First-principles data

crystal	space group	theory	volume [Å³/atom]
trigonal Bi2Cd	P-3m1, trigonal	vdW-DF2	37